Computed values

Task: estimate the r2SCAN-D4//ωB97X-D3(BJ) result for the vapor-phase ligand metathesis of HfH2I2 with AlH3 giving HfH3I and AlH2I (remark: not checked against measurements).
Answer: ΔH of reaction at 298 K 52.2 kJ/mol

Q: What does r2SCAN-D4//ωB97X-D3(BJ) give for the protolysis of Sn(N(CH3)2)4 by N2H4 in the gas phase, giving Sn(N(CH3)2)3(NH2NH) and HN(CH3)2?
A: The ΔH of reaction at 298 K is 1.9 kJ/mol.

Task: estimate the CCSD(T)//ωB97X-D3(BJ) result for the protonolysis reaction Ta(CH3)3Cl2(g) + CH3OH(g) → Ta(CH3O)(CH3)2Cl2(g) + CH4(g) (remark: the same calculation in ωB97M-V missed its lab check on transition metals' reaction enthalpies).
Answer: ΔH of reaction at 298 K -181.2 kJ/mol

Task: estimate the PW6B95-D3(BJ)//ωB97X-D3(BJ) result for gas-phase silyl group transfer between IrCl(CO)3 and SiHCl3 producing Ir(SiCl3)(CO)3 and HCl (remark: not checked against measurements).
Answer: ΔH of reaction at 298 K 16.6 kJ/mol

Task: estimate the r2SCAN-D4//ωB97X-D3(BJ) result for the gas-phase ligand exchange Ir(EtCp)(CO)2 + Al(CH3)3 → Ir(CH3)(CO)2 + Al(EtCp)(CH3)2 (remark: not checked against measurements).
Answer: ΔH of reaction at 298 K 156.7 kJ/mol

Q: What does ωB97M-V//ωB97X-D3(BJ) give for the vapor-phase ligand metathesis of TaH2I3 with AlH3 giving TaH3I2 and AlH2I (remark: not checked against measurements)?
A: The ΔH of reaction at 298 K is -6.9 kJ/mol, the reaction Gibbs energy Δ_rG at 100 °C and 1 bar is -20.7 kJ/mol, the reaction Gibbs energy Δ_rG at 200 °C and 1 bar is -25.0 kJ/mol, the reaction Gibbs energy Δ_rG at 300 °C and 1 bar is -29.5 kJ/mol and the reaction Gibbs energy Δ_rG at 400 °C and 1 bar is -34.0 kJ/mol.

Task: estimate the r2SCAN-D4//ωB97X-D3(BJ) result for the gas-phase abstraction pathway from Sn(CH3)4 + Cl to Sn(CH2)(CH3)3 + HCl.
Answer: ΔH of reaction at 298 K -18.1 kJ/mol

Q: What does CCSD(T)//ωB97X-D3(BJ) give for the gas-phase protolysis SiCl(CH3)2(OH) + H2O → SiCl(CH3)(OH)2 + CH4?
A: The ΔH of reaction at 298 K is -110.3 kJ/mol.

Q: What does ωB97M-V//ωB97X-D3(BJ) give for the gas-phase oxidative addition Ni(PF3)3 + CH3CH2I → Ni(C2H5)I(PF3)3 (remark: this method missed its lab check on transition metals' reaction enthalpies; the path may end in a higher isomer of the product)?
A: The ΔH of reaction at 298 K is -48.4 kJ/mol, the reaction Gibbs energy Δ_rG at 100 °C and 1 bar is 25.7 kJ/mol, the reaction Gibbs energy Δ_rG at 200 °C and 1 bar is 45.8 kJ/mol, the reaction Gibbs energy Δ_rG at 300 °C and 1 bar is 65.6 kJ/mol and the reaction Gibbs energy Δ_rG at 400 °C and 1 bar is 85.3 kJ/mol.

Task: estimate the PW6B95-D3(BJ)//ωB97X-D3(BJ) result for the vapor-phase ligand metathesis of WH(O)F3 with BH3 giving WH2(O)F2 and BH2F (remark: not checked against measurements).
Answer: ΔH of reaction at 298 K -36.4 kJ/mol

Q: What does r2SCAN-D4//ωB97X-D3(BJ) give for the gas-phase protolysis Ni(CH2CHCH2)Cp + CH3CH2OH → Ni(CH2CHCH2)(CH3CH2O) + CpH (remark: the same calculation in ωB97M-V missed its lab check on transition metals' reaction enthalpies)?
A: The ΔH of reaction at 298 K is 127.5 kJ/mol.

Q: What does PBE0-D3(BJ)//ωB97X-D3(BJ) give for the gas-phase ligand exchange SiH2ClCH3 + AlH3 → SiH3Cl + AlH2(CH3) (remark: not checked against measurements)?
A: The ΔH of reaction at 298 K is 8.0 kJ/mol.

Task: estimate the PBE0-D3(BJ)//ωB97X-D3(BJ) result for the gas-phase protonolysis MoO2F2 + HN(CH3)2 → MoO2(N(CH3)2)F + HF (remark: the same calculation in ωB97M-V missed its lab check on transition metals' reaction enthalpies).
Answer: ΔH of reaction at 298 K 9.3 kJ/mol

Q: What does CCSD(T)//ωB97X-D3(BJ) give for the vapor-phase ligand metathesis of SiF3CH2CH3 with Zn(C2H5)2 giving SiF2(CH2CH3)2 and Zn(C2H5)F (remark: not checked against measurements)?
A: The ΔH of reaction at 298 K is 44.7 kJ/mol.

Task: estimate the CCSD(T)//ωB97X-D3(BJ) result for the vapor-phase ligand metathesis of Mo(CH3)Cl3 with Al(CH3)3 giving Mo(CH3)2Cl2 and Al(CH3)2Cl (remark: not checked against measurements).
Answer: ΔH of reaction at 298 K -42.0 kJ/mol

Task: estimate the r2SCAN-D4//ωB97X-D3(BJ) result for the gas-phase ligand exchange WH3Cl3 + AlH3 → WH4Cl2 + AlH2Cl (remark: not checked against measurements).
Answer: ΔH of reaction at 298 K -52.0 kJ/mol